Simulation summary

Formula & Theory & Remark & Activation energy from the adsorbed reactant [eV] \\
\hline
reaction Hf(NH2)CpCl2* → HfCp(NH)Cl2* + H* on Hf/N-terminated HfN(100) & r2SCAN+rVV10//rev-vdW-DF2 & the same calculation in rev-vdW-DF2 missed its lab check; the barrier may be too low, as DFT didn't follow the whole path & 1.31 \\